Calculated properties

| Formula | Space group | Theory | Result |
|---|---|---|---|
| Rb2CeAu2Se4 | C2/m | r²SCAN+rVV10 | NN Au–Se separation 2.58 Å; NN Ce–Se separation 2.88 Å; NN Rb–Se separation 3.40 Å |
| K₁₇Fe₅O₁₆ | Cm, no. 8 | r²SCAN+U | NN Fe–O separation 1.87 Å; NN K–O separation 2.55 Å |